formula & case & theory & remark & adsorbate-induced vacuum level shift relative to the adsorbate-free surface [eV] \\
\hline
clean α-Al2O3(0001) slab & intact adsorbed Al(NMe2)3, θ = 0.73 nm⁻² & r²SCAN on r²SCAN+rVV10 geometries & partly dissociated, with a bond stretched by over 18% & -0.63 \\
α-cristobalite SiO2(101) with 4.9 single silanols per nm² & intact adsorbed Al(tBu)3, coverage 0.61 per nm² & r²SCAN on r²SCAN+rVV10 geometries & - & 0.19 \\
fluorinated bixbyite Y2O3(111) slab with 3.1 bridge-site F atoms per nm² of surface & reacted acetic acid (split into C2H3O2 (on Y) and H (on O)), θ = 0.52 nm⁻² & r²SCAN on r²SCAN+rVV10 geometries & other products may be lower & -0.11 \\
β-Ga2O3 (010) surface without adsorbates & reacted HBr (split into Br (on Ga) and H (on O)), θ = 0.73 nm⁻² & r²SCAN on r²SCAN+rVV10 geometries & the surface is metastable, as it has a lower form; other products may be lower & -0.35 \\